Simulation summary

According to PBEsol, the band of the bend of OH bonded to two Al (mixed with the rock of CH3 bonded to Al; the 2nd highest in wavenumber of 3 such; 2 modes per cell) at the reacting site after the step O-SiMe3* + Al2Me6 → O-Al2Me5* + SiMe4 (earlier: SiMe3(NMe2) binds at O-H and loses NMe2 as HNMe2) on surface-hydroxylated α-Al2O3(0001) with bridge-bonded OH at an areal density of 15.3 nm⁻² (cell area 1.4 nm²) (remark: such values missed their lab check in r2SCAN+rVV10; the product may have lower forms; less sure, as it couples to atoms that were held) has a harmonic vibrational frequency (intensity-weighted average) of 847 cm^-1.
According to r2SCAN+rVV10, the band of the Hf-Cl stretch of Cl bonded to Hf (the higher in wavenumber of 2 such; one mode per cell) at the reacting site after the step O-HfCl3* + MeOH → O-HfCl2(OMe)* + HCl (earlier: HfCl4 binds at O-H and loses Cl as HCl) on SiO2(101) (α-cristobalite, 4.9 single silanols/nm²) (cell area 1.6 nm²) (remark: such values missed their lab check in r2SCAN+rVV10; the product may have lower forms; less sure, as it couples to atoms that were held) has a harmonic vibrational wavenumber ν̃ of 370 cm^-1 and a vibrational wavenumber in the harmonic approximation with hydrogen exchanged for deuterium of 369 cm^-1.
At the rev-vdW-DF2 level, the band of the antisymmetric Hf-O stretch of OH bonded to two Hf (mixed with the bend of OH bonded to two Hf; one mode per cell) at the reacting site after the step O-H* + (O)2HfCl2* → (O)3HfCl* + HCl (earlier: HfCl4 binds at O-H and loses Cl as HCl, then the grafted group loses Cl as HCl to another O-H; one surface proton had also moved) on hydroxylated (001) surface of monoclinic HfO2 with 7.6 bridging OH groups per nm² (cell area 1.1 nm²) (remark: such values missed their lab check in r2SCAN+rVV10; the product may have lower forms; less sure, as it couples to atoms that were held) shows a harmonic vibrational wavenumber ν̃ of 525 cm^-1.
According to PBEsol, the band of the rock of AsH2 bonded to Si (one mode per cell) at the reacting site after the step AsH3(g) → AsH2* + H* (at the two atoms of one dimer (bare Si and bare C)) on silicon (001) (clean, 2x1 reconstruction) (cell area 2.4 nm²) (remark: the product may have lower forms) has a harmonic vibrational wavenumber ν̃ of 607 cm^-1.